DFT results

formula & symmetry & case & method & remark & magnetization M [Bohr magnetons per atom] \\
\hline
PdNi$_5$ intermetallic & P$\bar{6}$2m & (10$\bar{1}$0) surface plane, 15.1 Å slab & v2-sregTM & - & 0.6 \\
Fe$_5$Ga$_3$ intermetallic & Cmmm & - & r2SCAN & - & 1.6 \\
nickel molybdenum oxide NiMoO$_4$ & Cmcm & (110) surface plane, 14.1 Å slab & optB88-vdW & doubtful: the run may have ended in a false, metastable or unconverged electronic or spin state & 0.4 \\
PdFe$_5$Pt intermetallic & Cm & - & SCAN+rVV10 & - & 2.2 \\
Hf$_3$VS$_2$Se$_6$ & Cm & nanosheet, 2 ML & HSE06+D3(BJ) & - & 0.1 \\
MnPd$_5$ intermetallic & C2/m & - & r2SCAN+rVV10 & not the ground state & 0.9 \\
KRhF6 & R-3 & (11-20) surface, 7.5 Å film & PBEsol & - & 0.2 \\
PVS$_4$ & C2/m & nanosheet, 2 ML & r2SCAN+D3(BJ) & - & 0.3 \\